DFT results

a free-standing (010) film of 6 cation layers cut from polar orthorhombic (Pca21) Hf0.5Zr0.5O2, polar axis c, Hf and Zr in alternate planes, 2×1 cell, bare, doped with 1 Sr for Hf and 1 O vacancy per 53 Å² cell, dopants in the second cation layer by r2SCAN+rVV10 (remark: not checked against measurements) -> E_sol vs. SrO (rock salt, consumed) and HfO2 (monoclinic, released) 0.130 eV per Sr, E_vac offset change vs. undoped film (dopant-side face − far face) -0.76 eV